Within mBEEF, germanium telluride (Pmma) is found to have a reflectance at 589 nm of 26.36 %, a real part of the complex refractive index at 589 nm of 3.063, a 589 nm extinction coefficient of 0.359, a real part of the complex refractive index at 193 nm of 1.083 and a 193 nm extinction coefficient of 1.947. In experiments on GeTe (R3m), the refractive index is 6.